| crystal | symmetry | system | theory | remark | isotropic hyperfine coupling constant of ⁶⁷Zn [MHz] | ⁶⁷Zn anisotropic hyperfine constant b (A∥ = a + 2b) [MHz] |
|---|---|---|---|---|---|---|
| B4 zinc monoxide | - | C_{O} defect, charge +1, spin 3/2, about C3v symmetry, nucleus: Zn with 4 O at 1.96 to 1.98 Å, 3.8 Å from the atom with the most spin, mean of 3 alike | PBEsol on HSE06 geometries | this charge is never the stable one; the isotropic part lacks core polarization | -0.87 | 0.07 |
| indium gallium zinc oxide | P2/m, monoclinic | Sn_{In}-Zn_{Ga} complex, Ga and Zn ordered in rows, charge +1, spin 1/2, on the In site with 6 O at a mean 2.19 Å, about Cs symmetry, nucleus: Zn with 5 O at 1.96 to 2.19 Å, 2.07 Å from the atom with the most spin, mean of 2 alike | PBEsol on HSE06 geometries | not a gapped ground state in this method; the isotropic part lacks core polarization | -12.5 | -1.72 |